1. AlSb [F-43m], recoiling Sb atom, bonded to 4 Al, 144-atom cell at 0 K, kicked about 3° off [-1-1-1], 3° from pointing at a bonded neighbour, on a line that passes 0.1 Å from the Al atom 2.7 Å ahead, one trajectory after a recoil of 10.9 eV: r2SCAN molecular dynamics final number of aluminum vacancies (V_Al) 1, final number of antimony vacancies (V_Sb) 0.00, number of displaced atoms remaining (interstitial, off-site or antisite) 1, number of atoms that replaced another atom of the same element 0.00, final PKA displacement 0.3 Å